Calculated properties

In2Te (Fmm2, orthorhombic) / revTPSS / electronic DOS in a window of about ±0.2 eV centered on the Fermi energy: 0.328 states/eV per atom / average band velocity magnitude at E_F: 6.912 10⁵ m/s
Ti3Ru3Si2Ge (P-6) / rSCAN / electronic DOS in a window of about ±0.2 eV centered on the Fermi energy: 0.593 states/eV per atom
VB3 (R-3m, rhombohedral), -0.8% uniaxial strain along [1-100] / PBEsol / electronic DOS in a window of about ±0.2 eV centered on the Fermi energy: 0.162 states/eV per atom / strain-induced change in total energy: 0.858 meV/atom / tension-positive uniaxial stress: -4.451 GPa
PtTiTaSe6 (Cm, monoclinic), at 0.5 GPa / TM / electronic DOS in a window of about ±0.2 eV centered on the Fermi energy: 0.523 states/eV per atom
BiCoSr2O6 (I4/m, tetragonal) / LDA / electronic DOS in a window of about ±0.2 eV centered on the Fermi energy: 0.604 states/eV per atom / degree of spin polarisation around E_F: -60.28 % / largest atomic spin magnetic moment: 0.879 Bohr magnetons
nickel carbodiimide (NiCN2) (P6_3/mmc, hexagonal) / vdW-DF-cx (remark: not the ground state; doubtful) / electronic DOS in a window of about ±0.2 eV centered on the Fermi energy: 0.363 states/eV per atom
NbZrHfSb (I4/mmm, tetragonal) / PBEsol / electronic DOS in a window of about ±0.2 eV centered on the Fermi energy: 0.620 states/eV per atom / arithmetic mean of the Voigt and Reuss shear moduli: 68.10 GPa / VRH-averaged elastic modulus E: 174.5 GPa / C11: 245.4 GPa / C12: 74.06 GPa / C13: 81.49 GPa
FeCo3Ge (Cmcm), at 6 GPa / HSE06 / electronic DOS in a window of about ±0.2 eV centered on the Fermi energy: 0.158 states/eV per atom / degree of spin polarisation around E_F: 39.98 % / largest atomic spin magnetic moment: 3.238 Bohr magnetons
AlGa2Ni4Lu (R-3m, rhombohedral), +1% biaxial strain in the (10-10) plane, other dimensions held / SG4 / electronic DOS in a window of about ±0.2 eV centered on the Fermi energy: 0.487 states/eV per atom
ordered Sn0.6Ge0.4 (Cm, monoclinic), +2.4% shear strain between [100] and [010] / PBEsol / electronic DOS in a window of about ±0.2 eV centered on the Fermi energy: 0.436 states/eV per atom / strain-induced change in total energy: 0.957 meV/atom / shear stress: 0.530 GPa
ordered Sn0.5Ge0.5GaP2 (Fmm2, orthorhombic), on the lattice of SnIn2GeP4 / LAK / electronic DOS in a window of about ±0.2 eV centered on the Fermi energy: 0.265 states/eV per atom
SnNi2Sb (P-6m2, hexagonal), +2.25% biaxial strain in the (11-20) plane / PBEsol / electronic DOS in a window of about ±0.2 eV centered on the Fermi energy: 0.515 states/eV per atom / average band velocity magnitude at E_F: 6.229 10⁵ m/s / strain-induced change in total energy: 9.141 meV/atom / average in-plane stress (σ_xx + σ_yy)/2 (tensile > 0): 3.711 GPa
Au4MnNb5 (P4/mmm, tetragonal) / HSE06 / electronic DOS in a window of about ±0.2 eV centered on the Fermi energy: 0.566 states/eV per atom
CuPt4Mn3 (P4/mmm, tetragonal) / r2SCAN (remark: not the ground state; doubtful: it relaxed to a cell whose proportions differ from the given one's by over 8%) / electronic DOS in a window of about ±0.2 eV centered on the Fermi energy: 0.280 states/eV per atom / degree of spin polarisation around E_F: -11.99 % / largest atomic spin magnetic moment: 4.196 Bohr magnetons
Ni3Au2B2 (C2/m, monoclinic) / TASK / electronic DOS in a window of about ±0.2 eV centered on the Fermi energy: 0.341 states/eV per atom
Hf3FeCo2 (P4/mmm) / r2SCAN / electronic DOS in a window of about ±0.2 eV centered on the Fermi energy: 0.521 states/eV per atom / degree of spin polarisation around E_F: 38.29 % / largest atomic spin magnetic moment: 1.486 Bohr magnetons